DFT results

crystal	case	method	remark	result
isolated system of one neutral lithium atom and one neutral iridium atom	head-on approach along the lowest potential curve found, at the stated c.m. energy	scalar-relativistic PBE0	not checked against measurements; lacks spin-orbit coupling, which matters here	closest-approach distance at 1 eV 1.562 Å; closest-approach distance at 3 eV 1.424 Å; closest-approach distance at 10 eV 1.197 Å; closest-approach distance at 30 eV 0.970 Å; closest-approach distance at 100 eV 0.736 Å
isolated system of one neutral neon atom and one neutral lutetium atom	head-on approach along the lowest potential curve found, at the stated c.m. energy	scalar-relativistic LDA	not checked against measurements	closest-approach distance at 1 eV 1.963 Å; closest-approach distance at 3 eV 1.707 Å; closest-approach distance at 10 eV 1.448 Å; closest-approach distance at 30 eV 1.205 Å; closest-approach distance at 100 eV 0.929 Å; closest-approach distance at 300 eV 0.709 Å
isolated system of one neutral zinc atom and one neutral lutetium atom	head-on approach along the lowest potential curve found, at the stated c.m. energy	scalar-relativistic PBE0	not checked against measurements	closest-approach distance at 1 eV 2.256 Å; closest-approach distance at 3 eV 2.009 Å; closest-approach distance at 10 eV 1.667 Å; closest-approach distance at 30 eV 1.377 Å; closest-approach distance at 100 eV 1.096 Å; closest-approach distance at 300 eV 0.864 Å
an isolated pair of neutral Cl and Ar atoms	lowest electronic state found, head-on collision, by centre-of-mass energy	scalar-relativistic Hartree-Fock	not checked against measurements	closest-approach distance at 1000 eV 0.4482 Å; closest-approach distance at 3000 eV 0.2868 Å
isolated system of one neutral rhodium atom and one neutral cadmium atom	head-on approach along the lowest potential curve found, at the stated c.m. energy	scalar-relativistic r2SCAN	not checked against measurements	closest-approach distance at 1000 eV 0.702 Å; closest-approach distance at 3000 eV 0.505 Å
isolated system of one neutral hydrogen atom and one neutral bromine atom	head-on approach along the lowest potential curve found, at the stated c.m. energy	scalar-relativistic CCSD(T)	not checked against measurements	closest-approach distance at 1 eV 0.997 Å; closest-approach distance at 3 eV 0.948 Å; closest-approach distance at 10 eV 0.836 Å; closest-approach distance at 30 eV 0.678 Å; closest-approach distance at 100 eV 0.4682 Å; closest-approach distance at 300 eV 0.2978 Å
isolated system of one neutral yttrium atom and one neutral platinum atom	head-on approach along the lowest potential curve found, at the stated c.m. energy	scalar-relativistic ωB97M-V	not checked against measurements	closest-approach distance at 300 eV 0.953 Å; closest-approach distance at 1000 eV 0.716 Å; closest-approach distance at 3000 eV 0.524 Å
an isolated pair of neutral N and Y atoms	lowest electronic state found, head-on collision, by centre-of-mass energy	scalar-relativistic r2SCAN	not checked against measurements	closest-approach distance at 1 eV 1.364 Å; closest-approach distance at 3 eV 1.314 Å; closest-approach distance at 10 eV 1.199 Å; closest-approach distance at 30 eV 1.038 Å; closest-approach distance at 100 eV 0.831 Å; closest-approach distance at 300 eV 0.626 Å
an isolated pair of neutral S and Mn atoms	lowest electronic state found, head-on collision, by centre-of-mass energy	scalar-relativistic PBE0	not checked against measurements	closest-approach distance at 1 eV 1.588 Å; closest-approach distance at 3 eV 1.520 Å; closest-approach distance at 10 eV 1.368 Å; closest-approach distance at 30 eV 1.155 Å; closest-approach distance at 100 eV 0.898 Å; closest-approach distance at 300 eV 0.690 Å
isolated system of one neutral nickel atom and one neutral tellurium atom	head-on approach along the lowest potential curve found, at the stated c.m. energy	scalar-relativistic MP2	not checked against measurements; less sure, as one determinant describes the pair poorly	closest-approach distance at 1 eV 1.790 Å; closest-approach distance at 3 eV 1.698 Å
an isolated pair of neutral Ru atoms	lowest electronic state found, head-on collision, by centre-of-mass energy	scalar-relativistic MP2	not checked against measurements; far from CCSD(T), as second order isn't enough	closest-approach distance at 1 eV 1.559 Å; closest-approach distance at 3 eV 1.529 Å
isolated system of one neutral titanium atom and one neutral molybdenum atom	head-on approach along the lowest potential curve found, at the stated c.m. energy	scalar-relativistic CCSD(T)	not checked against measurements	closest-approach distance at 1000 eV 0.580 Å; closest-approach distance at 3000 eV 0.3992 Å